Simulation summary

## Ir3Ba2O8 (C2/m), (100) facet
r²SCAN results
E_surf: 0.69 J m-2